Simulation summary

formula, space group, system, functional, remark, result
As3Mn7, P4/nmm, -, r²SCAN+rVV10, -, magnetic moment per atom 0.31 μB/atom
(11-21) GaMn3V2 surface, P-3m1, -, r2SCAN, -, surface energy σ 2.14 J/m2
chromium monotelluride, P4/nmm, "double counting: fixed, kelvin: 600", r²SCAN+DMFT at 600 K with a fixed double counting, -, "spectral weight on magnetic ions normalised to the total at the poorer edge of the DMFT energy gap, assigned 0 if there is no gap or a broad band sets it 0.00 %"
CoFe3Sb4, P2/m, -, r2SCAN, -, shear modulus 52 GPa; Young modulus 128 GPa
(111) FeMnMo surface, P4122, -, r2SCAN, -, surface energy σ 2.51 J/m2
α-CaAlF5, C2/c, -, HSE06, -, calculated VBM–CBM gap 9.63 eV
Au5S4Sb, P-1, -, r²SCAN+rVV10, -, calculated density 8.97 g cm⁻³; energy relative to the most stable decomposition products 36 meV per atom; cohesive energy of the solid 3.51 eV per atom
MoNiO6Ti, P2/c, -, r²SCAN+U, -, formation enthalpy -2.26 eV per atom
CdNi4O14Tl3, R-3m, -, r2SCAN, -, energy relative to the most stable decomposition products 36 meV per atom; DOS at E_F 0.35 per eV per atom
BaC2W, P4/nmm, -, r²SCAN+rVV10, -, calculated VBM–CBM gap 0.00 eV
Se5SnWZn, P1, -, r²SCAN+rVV10, -, atomic volume 23.7 Å³/atom
Fe3Ga5O12, R3, -, r2SCAN, the magnetic order is undecided, maximum local magnetic moment 3.83 Bohr magnetons; saturation magnetisation μ_0M_s 0.30 T; FM stabilisation energy against the most favourable competing order -199 meV per magnetic atom
Mo2SiO5, I41/amd, -, r2SCAN, -, formation enthalpy -2.20 eV per atom
Fe3Li2N3, Cm, -, r2SCAN, -, formation enthalpy -0.25 eV per atom
CuO2Pt, I4122, -, r²SCAN+U, -, calculated density 10.19 g cm⁻³
As3Cr3Sc, R3m, -, r²SCAN+rVV10, -, formation enthalpy -0.55 eV per atom
FIn2Li3Se4, R-3m, -, r2SCAN, -, atomic volume 21.7 Å³/atom
CaMgGe2O6, C2/c, (11-1) surface, r2SCAN, -, surface energy σ 1.14 J/m2
C2Co2LuY, P42/mcm, -, r2SCAN, -, calculated density 7.61 g cm⁻³; energy relative to the most stable decomposition products 3 meV per atom; cohesive energy of the solid 5.90 eV per atom; DOS at E_F 0.28 per eV per atom
Ti2MoAs5, C2/m, -, r²SCAN+rVV10, -, magnetic moment per atom 0.00 μB/atom
Ag2HfO3, R3, -, r2SCAN, -, magnetic moment per atom 0.00 μB/atom
Fe3Mo2W2, P6/mmm, -, r2SCAN, -, formation enthalpy 0.13 eV per atom
NiW2O6, P1, -, r²SCAN+U, -, magnetic moment per atom 0.00 μB/atom
NiCu6Sn, P21/m, -, r2SCAN, -, magnetic moment per atom 0.00 μB/atom